## bimolecular gas-phase abstraction step CF3 + In(CH3)3 → CHF3 + In(CH2)(CH3)2
PBE0-D3(BJ)//ωB97X-D3(BJ) results
reaction enthalpy ΔHr (298 K): -18.0 kJ mol⁻¹

## otherwise hydrogen-terminated Si(110) surface, reaction Si2H6(g) → SiH3* + SiH3* (dissociative adsorption) at two top atoms that face each other across a trough (bare Si and bare Si), 1.25 nm² cell
transition-state theory on rev-vdW-DF2//r2SCAN+rVV10 results
remark: r2SCAN+rVV10 missed its lab check on barriers; a barrierless path may exist
log10 r (r in s⁻¹ per free site), from the gas phase at 1 Torr and 400 °C: 1.6
log10 r (r in s⁻¹ per free site), from the gas phase at 1 Torr and 600 °C: 1.8
log10 r (r in s⁻¹ per free site), from the gas phase at 1 Torr and 800 °C: 2.0
log10 r (r in s⁻¹ per free site), from the gas phase at 1 Torr and 1000 °C: 2.2
log10 k (s⁻¹) for barrier crossing from the adsorbed state, 400 °C: 9.0
log10 k (s⁻¹) for barrier crossing from the adsorbed state, 600 °C: 9.5

## Al-doped CdTe (F-43m, 9.0×10²⁰ cm⁻³, 6.25% of Cd sites substituted), periodic array of neutral dopants, at the undoped r2SCAN+rVV10 lattice, no spin-orbit coupling
TASK on r2SCAN geometries results
remark: not checked against measurements; the sampled k-points may miss some valleys
EF − EC (undoped host with the same number of electrons in jellium): 1.040 eV

## Ti monomer on Zn(0001)
transition-state theory on PBEsol with r2SCAN+rVV10's prefactor results
remark: the same calculation in r2SCAN+rVV10 missed its lab check on barriers; functionals disagree on its spin
jump rate per path along the easiest diffusion direction at 25 °C: 97 s⁻¹
jump rate per path along the easiest diffusion direction at 100 °C: 15000 s⁻¹
jump rate per path along the easiest diffusion direction at 250 °C: 4.6e+06 s⁻¹
jump rate per path along the easiest diffusion direction at 400 °C: 1.1e+08 s⁻¹